First-principles data

## bixbyite In2O3 in Ia-3, no. 206, Mn at the In position, charge 0, spin 2, on the In site with 6 O at a mean 2.19 Å, about C2 symmetry, nucleus: In with 6 O at 2.10 to 2.23 Å, 3.87 Å from the atom with the most spin, mean of 2 alike
DD-PBE0 on HSE06 geometries results
remark: the isotropic part lacks core polarization
isotropic part of the ¹¹⁵In hyperfine interaction: 5.33 MHz
anisotropic ¹¹⁵In hyperfine interaction constant b (A∥ = a + 2b): 0.40 MHz

## monoclinic InGaZnO4 in P2/m, no. 10, missing Zn atom complexed with W at the In position, Ga and Zn ordered in rows, charge +2, spin 1/2, on the In site with 6 O at a mean 2.19 Å, about C1 symmetry, nucleus: In with 6 O at 2.13 to 2.29 Å, 3.27 Å from the atom with the most spin
r2SCAN on HSE06 geometries results
remark: not fully relaxed; the isotropic part lacks core polarization
isotropic part of the ¹¹⁵In hyperfine interaction: -11.8 MHz
anisotropic ¹¹⁵In hyperfine interaction constant b (A∥ = a + 2b): -0.26 MHz